Computed values

wurtzite GaN with Zn on 25% of the cation sites and W on 8.33% of the cation sites, stress-free, one quasi-random Ga32Zn12W4N48 cell by r²SCAN+rVV10 (remark: the gap is narrow, which makes responses unsure) -> effective polar phonon frequency normal to the c axis 475 1/cm, effective frequency of polar phonons polarised along c 468 1/cm
clean C54-TiSi2(001), reaction aniline → NHPh* + H* (by N-H scission, with further changes of bonds), 1.57 nm² slab cell, gas phase at 10 Pa by transition-state theory on optB88-vdW//r²SCAN+rVV10 (remark: r2SCAN+rVV10 missed its lab check on sticking probabilities; includes a rearrangement of the surface; other bonds change too; the slab has a lower form) -> Arrhenius parameter Ea for the rate constant from the adsorbed state at 250 °C 0.83 eV, log k (base 10, k in s⁻¹) for the surface reaction from the adsorbed state at 250 °C 4.6
reaction Ru(CH3NC(CH2)NCH3)(Me-amd)* → Ru(Me-amd)* + CH3NC(CH2)NCH3* on Ru(10-11), Me-amd: N,N'-dimethylacetamidinate by RPBE//rev-vdW-DF2 (remark: this method puts whole depositions too far uphill) -> ΔEr (each adsorbed species calculated separately) 0.27 eV
clean (110) surface of tungsten, surface W atom (bonded to 10 W, and to C and Ru of the adsorbate; 0.1 Å above the adsorbate-free surface's top heavy atom) beside the adsorbed product of the step Ru(dmbd)(CO)3 → Ru(dmbd)(CO)2* + CO* (dmbd = 2,3-dimethylbutadiene), coverage = 0.88/nm2 by PBEsol ΔSCF on r²SCAN+rVV10 geometries (remark: its lab check passed, but had no case like this; the product may have lower forms) -> W 4f7/2 binding energy (referenced to the Fermi level, calibrated to one measured line) 31.25 eV, W 4f7/2 binding energy shift relative to the substrate peak -0.14 eV
bulk SrF2 [Fm-3m], etch reaction SrF2(s) + CH4(g) → SrF(CH3)(g) + HF(g) by r²SCAN+rVV10 -> ΔE_rxn per atom removed (overall reaction) 7.44 eV
the gas-phase reaction SnMe → Sn + Me by ωB97M(2)//PBE0-D3(BJ) (remark: spin-orbit coupling is treated only roughly) -> bond dissociation enthalpy, ΔH_298 210.3 kJ/mol
Ca-doped anatase TiO2 with 1 Ca on the Ti sublattice and 2 H at interstitial sites per 8 f.u., most stable configuration found, fully relaxed cell, P1 symmetry by r²SCAN+rVV10 (remark: not checked against measurements) -> avg. bond distance for Ti 1.931 Å, Ti-site ECoN 5.5, avg. bond distance for Ca 2.307 Å, Ca-site ECoN 5.8, avg. bond distance for H 0.976 Å, H-site ECoN 1
reaction 2 RuCl4(g) + 14 SiH3Cl(g) → Ru2Si3(s) + 11 SiCl2(g) + 21 H2(g) by r²SCAN+rVV10//rev-vdW-DF2 (remark: this method missed its lab check, putting depositions too far uphill) -> electronic energy of reaction 4.61 eV, free energy of reaction, ΔGr, at 200 °C and a partial pressure of 1 bar for each gas -5.76 eV, free energy of reaction, ΔGr, at 300 °C and a partial pressure of 1 bar for each gas -7.68 eV, free energy of reaction, ΔGr, at 400 °C and a partial pressure of 1 bar for each gas -9.61 eV
Co + Zn system (two neutral atoms in free space), lowest-energy electronic solution found, head-on encounter, energy as ECM by scalar-relativistic ωB97M-V (remark: not checked against measurements) -> closest-approach distance at 1000 eV 0.533 Å, closest-approach distance at 3000 eV 0.3806 Å
weberite-type Ag2Te2O7, crystal structure from r2SCAN, cell edges a, c, b in order of increasing length by r²SCAN with spin–orbit coupling + Boltzmann transport with a constant mean free path (remark: the same calculation in r2SCAN missed its lab check; its Fermi surface is small, so slight doping could change this greatly; it has a gap, or nearly one, in some functional, so may be no metal; so anisotropic that a polycrystal's value can lie far from the mean) -> nH(295 K) from the magnitude of the mean Hall coefficient 0.0555 ×10²² cm⁻³, Hall mobility per nanometre of carrier mean free path (T = 295 K) 3.82 cm2/V·s
*CH3CH2OH → *CH3CHOH + *H on Mo(110) predosed with bromine to 5.3 atoms nm⁻², lateral cell area: 1.12 nm² by RPBE//rev-vdW-DF2 (remark: the barrier may be too high, as the path starts above the reactants' lowest state; the layer rearranges into a higher form than its reference, and a lower one may exist; any barrier to entering the layer is left out) -> apparent activation energy relative to the gas-phase reactant 1.33 eV
gas-phase DEA channel GaBr3(C2H4) + e⁻ → GaBr3⁻ + C2H4 by PBE0-D3(BJ)//ωB97X-D3(BJ) (remark: not checked against measurements) -> 0 K thermochemical threshold energy -1.62 eV
reactant complex of the gas-phase protolysis WOCl4 + (CH3)2NNH2 → WO(CH3N(CH3)NH)Cl3 + HCl, calculated as a singlet by ωB97X-D3(BJ) -> H-Cl bond distance (bond that forms during the reaction) 2.63 Å, H–Cl Mayer BO (bond made in the reaction) 0.00
gas-phase dissociative ionization e⁻ + In(acac) → In + acac⁺ (rearranged) + 2 e⁻, acac: acetylacetonato by B2GP-PLYP-D3(BJ)//ωB97X-D3(BJ) (remark: not checked against measurements) -> 0 K thermochemical threshold energy 12.35 eV
C on O's site in a stack of amorphous HfO2 and amorphous SiO2 between TiN(001) electrodes with 1.7 more O per nm², distance 2.1 Å to the electrode's outermost atomic plane, interface 1 with amorphous HfO2, bonds to 2 Hf + 1 Ti, 8.6×10¹³ cm⁻² by LAK (remark: one site in one model) -> Bader electrons gained by the electrode from the defect -0.62, qB(C), the net Bader charge -1.71 e
gas-phase reaction SiH3(NEt2) → SiH3 + NEt2 by a collision-limit estimate on r²SCAN-D4//PBE0-D3(BJ) (remark: not checked against measurements) -> log10 of an upper bound on the high-pressure rate constant in s⁻¹ at 200 °C -17.9, log10 of an upper bound on the high-pressure rate constant in s⁻¹ at 300 °C -11.6, log10 of an upper bound on the high-pressure rate constant in s⁻¹ at 400 °C -7.1
wurtzite-structure AlN containing 8.33 at.% zinc and 8.33 at.% zirconium relative to total cations, (0001) film, -1% biaxial strain, one Al40Zn4Zr4N48 SQS by HSE06 on r²SCAN+rVV10 geometries (remark: this method missed its lab check) -> theoretical bandgap energy (counting any defect levels) 3.55 eV
monoclinic (P21/c) Hf0.5Zr0.5O2 with Ga on 12.5% of the cation sites and compensating vacancies on 3.12% of the O sites, clamped to the polar phase's (111) plane at 0% biaxial strain, in its own lowest orientation, one quasi-random Hf14Zr14Ga4O62 cell by r²SCAN+rVV10 (remark: the monoclinic phase is strongly distorted) -> effective coordination of O atoms 3.1, mean bond length of oxygen atoms 2.096 Å
Al(N(CH3)2)F* → AlF* + N(CH3)2* on the Al/Co-terminated CoAl(110) surface by rev-vdW-DF2 -> r(Al···N) of the scissile bond in the transition structure 2.35 Å, imaginary frequency of the transition state (magnitude, rigid slab) 157 1/cm, q_ads(TS), net Bader charge 0.19 e, zero-point energy correction to the forward activation energy -0.04 eV
the reaction CH2C* → CHC* + H* on Si-terminated CoSi2(111) by RPBE//rev-vdW-DF2 -> barrier height from the adsorbed reactant to the transition state 1.31 eV
amorphous In-Ga-Zn oxide (In:Ga:Zn = 2:1:1), In atom (bonded to 6 O; 3.84 Å from the defect) at interstitial H (charge -1; as H on metal; nearest metals Ga at 1.6 Å, In at 2.1 Å, Ga at 2.9 Å, Ga at 3.3 Å and Ga at 3.7 Å) by r2SCAN meta-GGA (remark: not checked against measurements; a learned potential made the glass; usually not the lowest form at this charge; includes a lasting rearrangement of the glass; without the cell's charged background, about 0.2 eV higher per unit of positive charge; with the core hole its sign may differ) -> initial-state ΔBE(In 1s) vs. the In mean in the defect-free film 0.37 eV, initial-state chemical shift of the In 1s XPS binding energy from the same atom's defect-free value 0.02 eV
gas-phase oxidative addition CoCp(CO) + H2 → CoH2Cp(CO) by ωB97X-D3(BJ) -> Co Hirshfeld charge (first reactant) 0.15 e, length of the H-H bond of the second reactant that undergoes reaction 0.76 Å, MBO(H–H) for the reacting bond in the second reactant 1.00
amorphous In-Ga-Zn oxide (In:Ga:Zn = 5:1:6), O atom (bonded to 1 In, 1 Ga and 1 Zn; 1.63 Å from the defect) at interstitial H (charge +1; as a hydroxyl; nearest metals Zn at 2.4 Å, Zn at 2.5 Å, In at 2.5 Å, Zn at 2.5 Å and Ga at 2.6 Å) by LAK on r²SCAN geometries (remark: such values missed their lab check; a learned potential made the glass) -> ¹⁷O quadrupole coupling C_Q (eQV_zz/h) 3.39 MHz
monoclinic β-Ga2O3 (C2/m) with 8.33% of the Ga atoms replaced by Tl (3.2×10²¹ cm⁻³), ordered array of neutral impurities, 6 nearest-neighbor O, pure host's r2SCAN lattice, local symmetry Cs, spin-orbit coupling neglected by HSE06 on r²SCAN geometries (remark: not checked against measurements) -> number of free carriers each dopant contributes to the host bands 0.00, theoretical undoped band-gap energy Eg0 4.151 eV, theoretical occupied–unoccupied gap of the doped cell on the sampled k-grid 3.791 eV